Simulation summary

When the reaction Ru(dmbd)(CO)3* → Ru(CH3C(CH2)C(CH2)CH2)(CO)3* + H* on Ru(10-15) precovered with 11.8 H per nm² (1.69 nm² cell, dmbd: 2,3-dimethylbutadiene) is calculated with optB88-vdW//rev-vdW-DF2 (remark: the same calculation in rev-vdW-DF2 missed its lab check on clean surfaces' barriers; an adsorbed state may be short-lived; it may split as it lands), the ETS − EIS, with the adsorbed reactant as initial state is 1.71 eV. We ran r2SCAN on sphalerite-structure GaN:(Be,Zr) with 4.17 at.% Be and 4.17 at.% Zr relative to all cations (stress-free, one quasi-random Ga44Be2Zr2N48 cell) (remark: not checked against measurements) and found that its energy above the wurtzite phase is 25.8 meV per formula unit. When gaseous Te(NH2)(OtBu) (name: amido(tert-butoxo)tellurium) is calculated with binary-encounter-Bethe (BEB) theory on G0W0 levels//ωB97X-D3(BJ) (remark: not checked against measurements), the electron impact energy at maximum σ_ion is 70 eV. When H_i close to the Si(001)–Si4O5N2 boundary (0.0 Å into the amorphous Si4O5N2 from interface 1, bonded to 1 Si at charge +1, bonded to 1 Si at charge -1) is calculated with TASK (remark: one site in one model; includes a wider rearrangement of the stack; its rebonding leaves an atom further out short of a bond; not converged with the cell's size; the same calculation in HSE06 missed its lab check), the Fermi energy relative to the Si VBM at which charge states 0 and -1 are equally stable is 0.30 eV.